Simulation summary

Within BEEF-vdW, a Br dopant on a S site (BrS) (site 1 of 4) in trigonal Bi$_{5}$SbS$_{4}$Te$_{5}$ [P3m1] (substituted fraction x = 1/12) (remark: doubtful: it includes the strain energy of another functional's geometry) is found to have a substitution energy E$_{sub}$ of -0.22 eV.